Relaxed structures from a DFT study of Co on Si's site near the interface of pseudomorphic Si0.75Ge0.25 on Si(001)

They can include metastable forms and reference structures, such as a clean host or a free molecule. Learned potentials proposed many of the starting structures, and made any amorphous part.

A periodic cell (CoGe30Si209, charge +1), relaxed in r2SCAN:
240
Lattice="12.174 0 0 0 12.174 0 0 0 32.9198" pbc="T T T"
Si 7.915 0.599 0.694
Si 11.563 1.853 0.699
Si 3.038 3.031 0.717
Si 6.681 4.287 0.696
Ge 10.344 5.474 0.721
Si 1.829 6.684 0.714
Si 5.471 7.925 0.712
Ge 9.122 9.134 0.719
Ge 0.629 10.308 0.696
Si 4.27 11.564 0.722
Ge 0.013 0.023 2.094
Si 3.659 1.214 2.087
Ge 7.31 2.443 2.09
Si 10.967 3.631 2.114
Si 2.406 4.849 2.068
Si 6.107 6.108 2.063
Si 9.752 7.309 2.126
Si 1.23 8.479 2.114
Si 4.86 9.736 2.095
Si 8.474 10.977 2.095
Ge 4.25 5.494 3.444
Si 7.914 6.708 3.446
Si 1.863 0.607 3.475
Si 5.471 1.795 3.469
Si 9.162 3.025 3.487
Si 0.602 4.273 3.468
Si 11.582 7.894 3.485
Si 3.042 9.132 3.471
Si 6.675 10.348 3.471
Ge 10.309 11.565 3.504
Si 6.09 -0.001 4.847
Si 3.613 7.315 4.847
Si 7.301 8.512 4.805
Si 10.974 9.708 4.841
Si 2.466 10.969 4.831
Si 9.721 1.238 4.905
Ge 1.208 2.433 4.876
Ge 4.869 3.624 4.882
Ge 8.534 4.876 4.863
Si 0.005 6.076 4.866
Si 7.89 0.625 6.236
Si 1.825 6.68 6.233
Ge 5.482 7.877 6.212
Ge 9.144 9.071 6.222
Ge 0.623 10.365 6.234
Si 4.263 11.607 6.206
Si 11.536 1.824 6.282
Si 3.03 3.047 6.289
Si 6.708 4.248 6.268
Si 10.384 5.462 6.265
Si 3.655 1.218 7.62
Si 7.308 2.433 7.623
Si 2.431 4.875 7.632
Si 6.081 6.047 7.634
Si 9.734 7.24 7.645
Si 1.209 8.495 7.592
Ge 4.882 9.778 7.605
Ge 8.536 10.96 7.635
Si 0 0.027 7.654
Si 10.959 3.65 7.654
Si 1.841 0.628 9.002
Si 5.483 1.832 8.971
Si 9.124 3.024 9.008
Si 0.619 4.27 9.017
Si 4.261 5.446 8.999
Si 7.901 6.642 8.992
Ge 11.575 7.901 9.03
Ge 3.008 9.141 9.003
Si 6.704 10.324 9.021
Si 10.38 11.566 9.033
Ge 6.123 0.014 10.374
Si 9.745 1.211 10.372
Si 1.254 2.457 10.371
Si 4.875 3.63 10.367
Si 8.49 4.843 10.368
Si 0.049 6.064 10.428
Ge 3.651 7.271 10.414
Ge 7.293 8.471 10.418
Si 10.949 9.75 10.42
Si 2.372 10.98 10.379
Si 7.962 0.612 11.777
Ge 11.601 1.803 11.758
Si 3.07 3.055 11.77
Si 6.674 4.242 11.763
Ge 10.321 5.507 11.75
Si 1.86 6.639 11.848
Si 5.466 7.806 11.845
Si 9.127 9.147 11.787
Si 0.604 10.334 11.777
Ge 4.229 11.564 11.753
Si 3.621 1.231 13.144
Si 7.361 2.449 13.117
Si 9.64 7.318 13.149
Si 1.212 8.505 13.126
Ge 11.008 3.679 13.184
Si 2.63 4.884 13.243
Si 5.931 5.963 13.248
Ge 4.876 9.701 13.177
Si 8.53 10.967 13.154
Si 0.015 12.134 13.164
Co 4.707 4.125 13.528
Si 1.834 0.577 14.517
Ge 5.5 1.837 14.505
Si 9.124 3.095 14.539
Si 0.736 4.277 14.523
Si 7.815 6.677 14.526
Ge 11.518 7.929 14.51
Si 3.011 9.086 14.53
Si 6.72 10.369 14.541
Si 10.354 11.559 14.518
Si 4.818 3.851 15.746
Ge 9.72 1.231 15.901
Ge 1.228 2.423 15.923
Si 8.506 4.904 15.905
Ge 0.009 6.066 15.923
Si 7.31 8.535 15.897
Si 10.937 9.769 15.917
Si 2.43 10.941 15.906
Si 6.086 12.164 15.931
Si 3.62 7.396 16.012
Si 3.102 3.111 17.22
Si 6.643 4.312 17.204
Si 7.881 0.62 17.298
Si 11.554 1.835 17.307
Si 10.319 5.471 17.291
Si 1.84 6.688 17.317
Si 5.505 7.923 17.273
Si 9.124 9.139 17.275
Si 0.6 10.358 17.266
Si 4.247 11.572 17.262
Si 12.17 0.007 18.645
Si 3.669 1.263 18.602
Si 7.26 2.478 18.602
Si 6.089 6.098 18.642
Si 9.734 7.314 18.638
Si 1.214 8.552 18.649
Si 4.858 9.76 18.641
Si 8.509 10.962 18.642
Si 10.941 3.661 18.654
Si 2.443 4.864 18.659
Si 1.837 0.637 19.973
Si 5.475 1.842 19.994
Si 9.098 3.057 19.984
Si 0.603 4.267 20.005
Si 4.266 5.49 20.008
Si 7.913 6.706 20.005
Si 11.559 7.917 20
Si 3.043 9.141 20.004
Si 6.694 10.351 20.006
Si 10.341 11.57 20
Si 9.72 1.229 21.35
Si 6.081 0.013 21.357
Si 1.213 2.442 21.36
Si 4.867 3.661 21.367
Si 8.515 4.877 21.363
Si 12.172 6.096 21.365
Si 3.651 7.314 21.368
Si 7.3 8.528 21.369
Si 10.952 9.749 21.363
Si 2.438 10.985 21.351
Si 7.909 0.611 22.722
Si 11.554 1.834 22.712
Si 3.039 3.052 22.723
Si 6.694 4.266 22.728
Si 10.345 5.483 22.722
Si 1.824 6.706 22.726
Si 5.476 7.92 22.73
Si 9.129 9.136 22.727
Si 0.609 10.363 22.713
Si 4.26 11.577 22.721
Si 12.165 0.011 24.079
Si 3.648 1.227 24.085
Si 7.301 2.437 24.085
Si 10.954 3.657 24.084
Si 2.431 4.878 24.086
Si 6.084 6.092 24.089
Si 9.736 7.308 24.086
Si 1.216 8.537 24.081
Si 4.867 9.749 24.084
Si 8.519 10.963 24.088
Si 1.82 0.617 25.443
Si 5.476 1.83 25.447
Si 9.129 3.044 25.446
Si 0.606 4.267 25.447
Si 4.258 5.483 25.447
Si 7.913 6.698 25.449
Si 11.564 7.921 25.444
Si 3.041 9.14 25.445
Si 6.692 10.353 25.448
Si 10.346 11.572 25.448
Si 6.082 0.004 26.81
Si 9.738 1.223 26.813
Si 1.215 2.442 26.809
Si 4.867 3.655 26.808
Si 8.518 4.869 26.809
Si 12.171 6.094 26.808
Si 3.649 7.311 26.804
Si 7.304 8.525 26.808
Si 10.954 9.745 26.809
Si 2.431 10.966 26.806
Si 7.908 0.612 28.171
Si 11.566 1.833 28.174
Si 3.044 3.048 28.171
Si 6.691 4.26 28.172
Si 10.345 5.478 28.169
Si 1.826 6.702 28.168
Si 5.477 7.914 28.165
Si 9.129 9.136 28.171
Si 0.609 10.352 28.168
Si 4.256 11.571 28.172
Si 0.004 0.004 29.531
Si 3.651 1.224 29.537
Si 7.298 2.434 29.536
Si 10.955 3.657 29.54
Si 2.435 4.876 29.53
Si 6.078 6.087 29.53
Si 9.732 7.303 29.527
Si 1.219 8.527 29.531
Si 4.87 9.738 29.524
Si 8.519 10.962 29.534
Si 1.827 0.61 30.898
Si 5.474 1.829 30.906
Si 9.124 3.042 30.896
Si 0.615 4.266 30.895
Si 4.256 5.481 30.901
Si 7.903 6.698 30.887
Si 11.563 7.909 30.881
Si 3.053 9.127 30.892
Si 6.69 10.351 30.892
Si 10.351 11.575 30.89
Si 8.495 4.868 32.244
Si 7.276 8.517 32.246
Si 10.953 9.736 32.225
Si 2.473 10.96 32.246
Si 9.742 1.219 32.264
Si 1.219 2.438 32.26
Si 4.856 3.655 32.269
Si 0.018 6.097 32.251
Si 3.649 7.305 32.271
Si 6.086 12.172 32.264

A periodic cell (CoGe30Si209, charge -4, net moment 1 μB), relaxed in r2SCAN:
240
Lattice="12.174 0 0 0 12.174 0 0 0 32.9198" pbc="T T T"
Si 7.914 0.601 0.692
Si 11.564 1.855 0.696
Si 3.038 3.033 0.717
Si 6.678 4.29 0.694
Ge 10.345 5.476 0.717
Si 1.829 6.684 0.714
Si 5.468 7.928 0.713
Ge 9.121 9.136 0.718
Ge 0.63 10.308 0.694
Si 4.268 11.567 0.72
Ge 0.015 0.026 2.093
Si 3.662 1.217 2.087
Ge 7.308 2.445 2.089
Si 10.97 3.634 2.111
Si 2.409 4.852 2.068
Si 6.104 6.111 2.062
Si 9.748 7.309 2.126
Si 1.232 8.478 2.115
Si 4.855 9.741 2.094
Si 8.47 10.98 2.094
Ge 4.249 5.499 3.45
Si 7.909 6.713 3.446
Si 1.867 0.61 3.473
Si 5.468 1.799 3.472
Si 9.164 3.033 3.482
Si 0.605 4.276 3.466
Si 11.58 7.893 3.481
Si 3.039 9.136 3.475
Si 6.667 10.355 3.469
Ge 10.306 11.569 3.503
Si 6.088 0.005 4.849
Si 7.29 8.519 4.8
Si 10.971 9.707 4.835
Si 2.468 10.975 4.833
Si 9.721 1.248 4.898
Ge 1.214 2.434 4.875
Ge 4.871 3.627 4.89
Ge 8.53 4.879 4.863
Si 0.006 6.078 4.864
Si 3.612 7.321 4.853
Si 7.888 0.647 6.23
Si 1.823 6.681 6.237
Ge 5.478 7.885 6.221
Ge 9.131 9.083 6.21
Ge 0.62 10.361 6.229
Si 4.261 11.617 6.213
Si 11.538 1.824 6.276
Si 3.031 3.049 6.297
Si 6.707 4.256 6.279
Si 10.383 5.466 6.261
Si -0.001 0.022 7.648
Si 3.659 1.224 7.633
Si 7.303 2.44 7.634
Si 10.963 3.648 7.645
Si 2.431 4.877 7.638
Si 6.078 6.053 7.642
Si 9.715 7.25 7.625
Si 1.211 8.497 7.598
Ge 4.88 9.788 7.615
Ge 8.538 10.983 7.622
Si 1.83 0.624 8.996
Si 5.474 1.862 8.999
Si 9.132 3.032 9.003
Si 0.613 4.264 9.014
Si 4.261 5.444 9.009
Si 7.904 6.649 8.99
Ge 11.549 7.911 9.008
Ge 3.01 9.132 9.021
Si 6.714 10.359 9.01
Si 10.377 11.575 9.035
Ge 6.113 0.026 10.388
Si 9.73 1.213 10.38
Si 1.261 2.446 10.367
Si 4.866 3.646 10.408
Si 8.483 4.835 10.364
Si 0.029 6.081 10.394
Ge 3.662 7.263 10.439
Ge 7.304 8.507 10.386
Si 10.954 9.758 10.421
Si 2.383 10.984 10.385
Ge 10.32 5.506 11.74
Si 7.946 0.633 11.8
Ge 11.591 1.803 11.753
Si 3.027 3.079 11.78
Si 6.686 4.285 11.773
Si 1.811 6.638 11.814
Si 5.519 7.836 11.823
Si 9.137 9.151 11.785
Si 0.614 10.332 11.781
Ge 4.222 11.575 11.786
Si 7.296 2.457 13.131
Si 1.266 8.513 13.13
Si 3.617 1.255 13.152
Ge 10.952 3.661 13.194
Si 2.534 4.891 13.204
Si 6.016 6.026 13.218
Si 9.701 7.331 13.155
Ge 4.875 9.689 13.186
Si 8.526 10.965 13.155
Si 0.014 12.134 13.165
Si 1.83 0.586 14.52
Si 9.075 3.071 14.532
Si 0.677 4.272 14.488
Co 4.267 5.472 14.524
Si 7.884 6.684 14.498
Ge 11.571 7.939 14.504
Si 10.354 11.552 14.516
Ge 5.462 1.851 14.557
Si 3.034 9.077 14.583
Si 6.73 10.339 14.552
Si 3.688 7.204 15.843
Ge 9.716 1.221 15.903
Ge 1.241 2.442 15.909
Si 4.843 3.768 15.863
Si 8.496 4.887 15.903
Ge 0.037 6.064 15.923
Si 7.305 8.495 15.895
Si 10.949 9.763 15.916
Si 2.434 10.942 15.886
Si 6.084 12.143 15.907
Si 5.45 7.911 17.241
Si 7.876 0.591 17.295
Si 11.566 1.831 17.295
Si 3.111 3.053 17.277
Si 6.671 4.252 17.257
Si 10.326 5.462 17.269
Si 1.893 6.719 17.28
Si 9.122 9.121 17.261
Si 0.612 10.355 17.267
Si 4.253 11.551 17.265
Si 3.655 1.211 18.631
Si 7.304 2.443 18.634
Si 10.95 3.653 18.645
Si 2.447 4.868 18.63
Si 6.087 6.092 18.612
Si 9.739 7.298 18.627
Si 1.218 8.521 18.632
Si 4.875 9.728 18.627
Si 8.515 10.941 18.637
Si 0 12.171 18.639
Si 1.832 0.602 19.997
Si 5.481 1.822 19.996
Si 9.128 3.031 20.003
Si 0.616 4.263 19.989
Si 4.27 5.479 19.991
Si 7.906 6.694 19.985
Si 11.564 7.913 19.99
Si 3.045 9.132 19.993
Si 6.689 10.344 20.001
Si 10.345 11.557 19.994
Si 6.092 0 21.361
Si 9.742 1.209 21.361
Si 1.218 2.433 21.352
Si 4.872 3.652 21.355
Si 8.52 4.868 21.351
Si 0.001 6.086 21.352
Si 3.652 7.303 21.354
Si 7.303 8.516 21.357
Si 10.953 9.732 21.358
Si 2.435 10.951 21.361
Si 7.917 0.606 22.724
Si 11.569 1.821 22.718
Si 3.043 3.044 22.715
Si 6.698 4.259 22.718
Si 10.348 5.476 22.713
Si 1.825 6.695 22.716
Si 5.476 7.912 22.719
Si 9.127 9.128 22.72
Si 0.606 10.342 22.719
Si 4.262 11.566 22.72
Si 3.651 1.218 24.08
Si 7.307 2.434 24.082
Si 10.957 3.649 24.076
Si 2.433 4.868 24.078
Si 6.086 6.085 24.081
Si 9.74 7.3 24.078
Si 1.216 8.518 24.081
Si 4.869 9.738 24.082
Si 8.522 10.953 24.085
Si 0.002 12.169 24.081
Si 1.826 0.609 25.442
Si 5.478 1.826 25.443
Si 9.133 3.041 25.442
Si 0.607 4.261 25.441
Si 4.259 5.477 25.442
Si 7.915 6.692 25.442
Si 11.563 7.91 25.442
Si 3.041 9.131 25.442
Si 6.695 10.346 25.446
Si 10.35 11.564 25.444
Si 6.084 0 26.806
Si 9.741 1.216 26.807
Si 1.218 2.435 26.804
Si 4.868 3.651 26.804
Si 8.52 4.865 26.805
Si -0.001 6.084 26.805
Si 3.65 7.304 26.802
Si 7.306 8.519 26.805
Si 10.958 9.737 26.805
Si 2.436 10.958 26.804
Si 7.911 0.609 28.167
Si 11.567 1.829 28.169
Si 3.043 3.044 28.166
Si 6.693 4.258 28.167
Si 10.346 5.473 28.167
Si 1.825 6.697 28.165
Si 5.477 7.91 28.162
Si 9.132 9.131 28.168
Si 0.61 10.348 28.165
Si 4.258 11.567 28.17
Si 0.006 0.002 29.527
Si 3.652 1.221 29.533
Si 7.297 2.431 29.533
Si 10.957 3.651 29.536
Si 2.437 4.872 29.527
Si 6.077 6.084 29.529
Si 9.734 7.3 29.525
Si 1.223 8.523 29.527
Si 4.871 9.735 29.524
Si 8.52 10.959 29.532
Si 1.828 0.611 30.895
Si 5.472 1.828 30.905
Si 9.124 3.039 30.893
Si 0.616 4.264 30.891
Si 4.254 5.481 30.901
Si 7.902 6.697 30.886
Si 11.565 7.908 30.878
Si 3.052 9.126 30.892
Si 6.69 10.35 30.891
Si 10.352 11.574 30.886
Si 8.493 4.867 32.24
Si 0.022 6.097 32.245
Si 7.273 8.515 32.246
Si 10.954 9.735 32.221
Si 2.475 10.962 32.242
Si 9.742 1.218 32.261
Si 1.221 2.438 32.257
Si 4.856 3.654 32.268
Si 3.65 7.304 32.27
Si 6.085 12.172 32.262

A periodic cell (CoGe30Si209, charge -4, net moment 1 μB), relaxed in r2SCAN:
240
Lattice="12.174 0 0 0 12.174 0 0 0 32.9198" pbc="T T T"
Si 7.921 0.598 0.694
Si 11.568 1.855 0.698
Si 3.044 3.031 0.717
Si 6.684 4.286 0.698
Ge 10.348 5.475 0.723
Si 1.834 6.683 0.717
Si 5.475 7.924 0.715
Ge 9.126 9.133 0.721
Ge 0.634 10.307 0.697
Si 4.275 11.563 0.721
Ge 0.02 0.026 2.095
Si 3.669 1.213 2.086
Ge 7.318 2.442 2.092
Si 10.976 3.632 2.115
Si 2.413 4.848 2.07
Si 6.111 6.107 2.065
Si 9.754 7.309 2.132
Si 1.235 8.477 2.118
Si 4.861 9.736 2.095
Si 8.478 10.977 2.096
Ge 4.256 5.494 3.45
Si 7.916 6.708 3.45
Si 1.877 0.605 3.471
Si 5.478 1.795 3.47
Si 9.173 3.027 3.488
Si 0.611 4.274 3.469
Si 11.586 7.893 3.488
Si 3.045 9.131 3.476
Si 6.677 10.349 3.469
Ge 10.314 11.566 3.506
Si 7.301 8.515 4.801
Si 10.982 9.71 4.841
Si 2.473 10.969 4.833
Si 6.096 12.173 4.848
Si 9.732 1.239 4.904
Ge 1.227 2.428 4.872
Ge 4.879 3.622 4.89
Ge 8.54 4.875 4.867
Si 0.013 6.075 4.867
Si 3.619 7.316 4.855
Si 7.898 0.632 6.233
Si 1.83 6.679 6.24
Ge 5.489 7.881 6.221
Ge 9.142 9.082 6.213
Ge 0.631 10.364 6.238
Si 4.269 11.608 6.211
Si 11.557 1.815 6.272
Si 3.041 3.044 6.298
Si 6.716 4.247 6.28
Si 10.393 5.462 6.265
Si 3.664 1.214 7.63
Si 7.315 2.428 7.632
Si 10.989 3.638 7.634
Si 2.441 4.873 7.638
Si 6.088 6.047 7.641
Si 9.729 7.251 7.627
Si 1.219 8.496 7.6
Ge 4.889 9.783 7.616
Ge 8.545 10.972 7.636
Si 0.017 0.025 7.663
Si 1.847 0.636 9.017
Si 5.483 1.839 8.99
Si 9.163 3.011 8.98
Si 0.627 4.262 9.018
Si 4.271 5.44 9.005
Si 7.917 6.646 8.985
Ge 11.56 7.911 9.013
Ge 3.017 9.139 9.021
Si 6.718 10.341 9.025
Si 10.389 11.571 9.041
Si 8.537 4.821 10.321
Ge 6.119 0.013 10.4
Si 9.752 1.211 10.386
Si 1.293 2.469 10.394
Si 4.878 3.627 10.388
Si 0.039 6.078 10.395
Ge 3.659 7.263 10.429
Ge 7.298 8.48 10.407
Si 10.957 9.753 10.428
Si 2.391 10.985 10.396
Si 6.754 4.216 11.69
Ge 10.335 5.502 11.74
Si 7.964 0.618 11.801
Ge 11.613 1.812 11.762
Si 3.064 3.128 11.816
Si 1.817 6.642 11.814
Si 5.503 7.783 11.842
Si 9.136 9.14 11.791
Si 0.615 10.337 11.788
Ge 4.228 11.563 11.807
Si 7.334 2.446 13.128
Si 6.026 5.871 13.14
Si 1.247 8.511 13.129
Si 3.641 1.273 13.159
Ge 11.011 3.681 13.204
Si 9.674 7.313 13.157
Ge 4.864 9.652 13.204
Si 8.526 10.953 13.162
Si 0.026 12.141 13.174
Si 2.668 4.995 13.257
Si 1.848 0.595 14.524
Si 9.113 3.085 14.531
Si 0.756 4.32 14.492
Co 4.353 5.663 14.542
Si 7.838 6.648 14.492
Ge 11.547 7.935 14.508
Si 10.357 11.555 14.518
Ge 5.475 1.923 14.567
Si 3.01 9.042 14.6
Si 6.715 10.347 14.556
Si 4.866 3.921 15.804
Si 6.076 0.001 15.901
Ge 9.725 1.229 15.904
Ge 1.263 2.464 15.907
Si 8.498 4.885 15.912
Ge 0.024 6.071 15.937
Si 3.557 7.167 15.942
Si 7.266 8.48 15.885
Si 10.932 9.762 15.919
Si 2.433 10.937 15.889
Si 3.145 3.117 17.242
Si 5.415 7.89 17.241
Si 7.875 0.598 17.29
Si 11.577 1.85 17.291
Si 6.673 4.259 17.266
Si 10.318 5.468 17.279
Si 9.095 9.113 17.253
Si 0.598 10.367 17.269
Si 4.25 11.565 17.262
Si 1.802 6.745 17.375
Si 12.172 0.015 18.637
Si 3.662 1.249 18.604
Si 7.3 2.444 18.636
Si 6.084 6.096 18.624
Si 9.727 7.306 18.634
Si 4.862 9.733 18.619
Si 8.505 10.943 18.631
Si 10.946 3.66 18.651
Si 2.434 4.874 18.65
Si 1.177 8.567 18.685
Si 1.839 0.627 19.982
Si 5.476 1.829 19.995
Si 9.123 3.04 20.005
Si 0.607 4.266 20.005
Si 4.263 5.489 20
Si 7.898 6.704 19.995
Si 11.533 7.933 20.021
Si 3.04 9.15 20.003
Si 6.678 10.349 19.997
Si 10.338 11.566 19.99
Si 6.084 0.006 21.359
Si 9.735 1.215 21.362
Si 1.213 2.437 21.36
Si 4.868 3.658 21.358
Si 8.515 4.875 21.356
Si 12.167 6.096 21.361
Si 3.647 7.314 21.359
Si 7.295 8.528 21.362
Si 10.934 9.754 21.377
Si 2.436 10.977 21.359
Si 7.909 0.612 22.724
Si 11.564 1.824 22.722
Si 3.041 3.05 22.719
Si 6.692 4.265 22.722
Si 10.342 5.482 22.721
Si 1.822 6.705 22.721
Si 5.471 7.92 22.724
Si 9.113 9.143 22.734
Si 0.606 10.358 22.718
Si 4.26 11.577 22.724
Si 12.172 0.003 24.088
Si 3.651 1.227 24.085
Si 7.303 2.439 24.084
Si 10.954 3.654 24.081
Si 2.431 4.876 24.081
Si 6.083 6.092 24.083
Si 9.733 7.309 24.084
Si 1.213 8.53 24.082
Si 4.865 9.747 24.084
Si 8.511 10.966 24.096
Si 1.826 0.616 25.448
Si 5.477 1.831 25.447
Si 9.13 3.045 25.446
Si 0.607 4.266 25.444
Si 4.258 5.482 25.444
Si 7.91 6.698 25.447
Si 11.562 7.918 25.445
Si 3.04 9.138 25.445
Si 6.688 10.353 25.453
Si 10.346 11.57 25.451
Si 6.082 0.005 26.812
Si 9.739 1.222 26.812
Si 1.217 2.442 26.809
Si 4.869 3.656 26.807
Si 8.519 4.869 26.808
Si 12.171 6.091 26.806
Si 3.65 7.309 26.804
Si 7.304 8.524 26.809
Si 10.955 9.742 26.809
Si 2.434 10.963 26.808
Si 7.911 0.611 28.171
Si 11.567 1.833 28.173
Si 3.046 3.049 28.17
Si 6.693 4.26 28.171
Si 10.346 5.476 28.168
Si 1.826 6.701 28.167
Si 5.477 7.911 28.166
Si 9.13 9.134 28.172
Si 0.61 10.352 28.169
Si 4.258 11.57 28.175
Si 0.005 0.005 29.532
Si 3.653 1.224 29.537
Si 7.3 2.434 29.536
Si 10.957 3.656 29.54
Si 2.438 4.876 29.53
Si 6.08 6.084 29.531
Si 9.735 7.301 29.528
Si 1.221 8.527 29.532
Si 4.872 9.737 29.526
Si 8.522 10.961 29.535
Si 1.83 0.611 30.898
Si 5.477 1.828 30.906
Si 9.127 3.042 30.898
Si 0.618 4.266 30.896
Si 4.259 5.48 30.903
Si 7.905 6.697 30.889
Si 11.566 7.907 30.882
Si 3.054 9.126 30.894
Si 6.694 10.35 30.892
Si 10.354 11.575 30.891
Si 8.498 4.867 32.244
Si 7.279 8.514 32.247
Si 10.957 9.735 32.224
Si 2.476 10.961 32.245
Si 9.747 1.22 32.264
Si 1.223 2.439 32.259
Si 4.861 3.653 32.27
Si 0.023 6.096 32.251
Si 3.653 7.304 32.273
Si 6.091 12.171 32.263
